Calculated properties

Compound, Case, Method, Remark, XPS chemical shift of Hf 4f7/2 from the substrate component [eV], Initial-state component of the Hf 4f7/2 binding energy shift with respect to the substrate line [eV], Final-state (screening) contribution to the Hf 4f7/2 binding energy shift from the substrate line [eV]
hydroxyl-covered monoclinic HfO₂(1̄11) with OH densities of 2.3 nm⁻² (terminal) and 2.3 nm⁻² (bridging), "surface Hf atom (bonded to 6 O, and to F of the adsorbate; 1.9 Å below the adsorbate-free surface's top heavy atom) beside intact adsorbed hexafluorobutadiene, coverage 0.76 per nm²", r2SCAN ΔSCF on r2SCAN+rVV10 geometries, "its lab check passed, but had no case like this; a bond of the surface opens; less sure for a transition metal in a compound", 0.18, 0.11, 0.07